Formula & Space group & System & Method & Remark & Result \\
\hline
tetragonal AgCu₂AsTe₄ & I4̄2m, #121 & ε_biax = -0.8% in the (001) plane & HSE06 & doubtful & calculated energy band gap 0.27 eV \\
Rb2CaThO4 & P2/m & +1.2% biaxial strain in the (010) plane & HSE06+BSE & - & BSE refractive index at 589 nm 1.961 \\
tetragonal LuTeCl & P4/nmm, #129 & at the lattice parameters of CeTeCl & HSE06 & - & calculated minimum direct energy gap 1.632 eV \\
orthorhombic Al₆As₅Sb & C222, #21 & - & r2SCAN & - & minimum optical phonon frequency ω_min at the Γ point (imaginary modes negative) 85.72 cm^-1; lattice thermal conductivity (κxx + κyy + κzz)/3 at 300 K 50.53 W/(m·K); isotropic average of the lattice thermal conductivity tensor at 300 K in the absence of isotopic disorder 51.18 W/(m·K) \\
MgHg2Zn3Te6 & P3m1 & - & PBEsol & - & hole effective mass (harmonic mean over directions) 0.119 m_e; G_VRH 16.60 GPa; Young's modulus (Voigt–Reuss–Hill average) 44.21 GPa; elastic constant C11 66.30 GPa; elastic constant C12 33.96 GPa \\
orthorhombic Co₄Ni & Immm, #71 & - & PBEsol & - & longitudinal sound velocity vl (polycrystalline) 6.470 km s⁻¹; polycrystalline shear wave velocity 3.493 km s⁻¹; elastic Debye temperature θD 531.6 K \\
tetragonal BaSrCa₂Sb₂O & I4mm, #107 & ε_biax = -3.6% in the (001) plane & HSE06 & - & lattice parameter a 4.663 Å; c-axis lattice parameter 18.03 Å; theoretical density 4.784 g/cm³; avg. NN distance rNN 2.799 Å; minimum first-shell distance around Ca 2.341 Å; distance from calcium to the furthest atom in its first coordination sphere 2.341 Å \\
trigonal ordered Ba₀.₅Sr₀.₅Al₀.₅Ga₁.₅O₄ & P3, #143 & - & HSE06 & - & calculated energy band gap 4.97 eV \\